DFT results

- tetragonal Mn1 Ni5 Se1 (space group P4/mmm, tetragonal): r²SCAN ρλ along the worst axis 62.3 ×10⁻¹⁶ Ω m²
- tetragonal Bi2 La1 Sb1 (space group P4/mmm, tetragonal): r²SCAN+rVV10 mean ε2 over 800–2500 nm (interband only, no Drude term) 38
- cubic N12 P6 S1 Zn4 (space group I4̄3m, cubic): r²SCAN r2SCAN gap without SOC 4.79 eV
- cubic Ga12 Rh1 Sc4 (space group Im3̄m, cubic): r²SCAN electric field gradient V_zz at Sc 1.77 ×10²¹ V/m², Sc-site field-gradient asymmetry parameter 0.00, absolute value of the nuclear quadrupole coupling constant of scandium 9.44 MHz, Sc NQR frequency ν_NQR (highest line) 2.02 MHz, electric field gradient V_zz at Rh 0.00 ×10²¹ V/m²